When the recoil ejection of Hf from the surface of rearranged form of bare monoclinic HfO2(001) (kick 50° from the outward normal at a random open azimuth to the Hf atom, which has 5 Hf-O bonds to the surface and lies 0.92 Å below the highest atom, 1.06 nm² cell at 0 K, one trajectory after a recoil of 41.04 eV, the departing fragment being the kicked atoms with any ligands that hung on them, less any that have broken away) is calculated with r²SCAN molecular dynamics (remark: may be off, as the trajectory didn't conserve energy well), the highest inward force on the departing fragment is 7.93 eV/Å and the vertical rise of the escaping fragment at the force maximum is 4.30 Å.
We ran r²SCAN molecular dynamics on the recoil ejection of Br from the surface of clean Al(110) + 17.8 Br/nm² (kick along the outward normal to the Br atom, which has 1 Br-Al bond to the surface and is outermost, 0.90 nm² cell at 0 K, one trajectory after a recoil of 5.424 eV, the departing fragment being the kicked atoms with any ligands that hung on them, less any that have broken away) and found that its highest inward force on the departing fragment is 2.17 eV/Å and its vertical rise of the escaping fragment at the force maximum is 1.52 Å.
We ran r²SCAN molecular dynamics on the recoil ejection of SiF(OH) from the surface of reconstructed amorphous SiO2 surface with free OH, with 0.7 HF/nm² added (single trajectory, 18.65 eV kick to the whole SiF(OH) group along the outward normal (2 Si-O surface bonds, Si 1.39 Å below the topmost atom), 1.45 nm² cell at 0 K, fragment taken as the kicked atoms with the ligands they carried, less any lost on the way) (remark: a learned potential made the glass) and found that its highest inward force on the departing fragment is 9.12 eV/Å and its vertical rise of the escaping fragment at the force maximum is 1.20 Å.
When the recoil ejection of Br from the surface of bare p(2×2) buckled-dimer (100) surface of silicon modified by adding 10.2 bromine atoms per square nanometer (kick along the outward normal to the Br atom, which has 1 Br-Si bond to the surface and is outermost, 1.18 nm² cell at 0 K, one trajectory after a recoil of 3.014 eV, the departing fragment being the kicked atoms with any ligands that hung on them, less any that have broken away) is calculated with r²SCAN molecular dynamics, the highest inward force on the departing fragment is 1.85 eV/Å and the vertical rise of the escaping fragment at the force maximum is 1.01 Å.